DFT results

Compound; Space group; Theory; Remark; Bulk over shear modulus; Longitudinal sound speed [km/s]; Transverse sound speed [km/s]; Mean sound speed [km/s]; Debye temperature [K]; Minimum lattice thermal conductivity [W/(m K)]
K3OI; Pm-3m; r2SCAN+rVV10; -; 1.49; 3.87; 2.30; 2.55; 247; 0.50
Er5S7; C2/m, no. 12; DFT (r2SCAN); metallic, and in good metals electrons carry most of the heat; 1.96; 4.69; 2.58; 2.88; 306; 0.70